DFT results

Within HSE03, the (001) surface of TiTaB3 (space group Cmcm) (10.7 Å film) is found to have a DOS near EF (about ±0.2 eV) of 0.260 states/eV per atom.
Within r2SCAN+D3(BJ)-ATM, orthorhombic barium copper oxide BaCu3O4 (space group Cmmm) is found to have a largest atomic spin magnetic moment of 0.567 Bohr magnetons.
Within DFT-r2SCAN, the (110) surface of Pd2Au3CuSn6 (space group C2/m) (12.3 Å film) is found to have a specific surface energy of 0.87 J m-2.
Within r2SCAN+D3(BJ), the point defect Si_{As} in trigonal ZrBaAs2O8 (space group P-3) (sublattice concentration 1/6) is found to have a substitution energy E_sub of -2.47 eV.
Within DFT-HSE06, the (11-20) surface of Pb2CdSeTe2 (space group P3m1) (8.7 Å film) is found to have a calculated band-gap energy of 1.53 eV.
rhombohedral intermetallic CoCuAl5(11-20) (space group R3m) (slab thickness = 5.6 Å) was studied in optPBE-vdW, where its calculated band-gap energy equals 0.00 eV.
The point defect P_{Ga} in corundum-type Ga2O3 (sublattice concentration 1/16) was studied in DFT-PBEsol, where its calculated largest spacing between adjacent energy levels near the Fermi level equals 1.720 eV and its calculated E_gap (HOMO-LUMO) equals 1.049 eV. Measurements on undoped Ga2O3 (α, corundum, R-3c) find a band gap of 5.1 eV.
An atomically thin sheet of rhombohedral sodium zirconium chloride Na2ZrCl6 (space group R-3) (2 monolayers) was studied in r2SCAN+D3(BJ), where its ⟨dNN⟩ equals 2.546 angstrom, its vertical distance between the top and bottom atoms equals 8.594 angstrom and its average interlayer distance d equals 5.755 angstrom.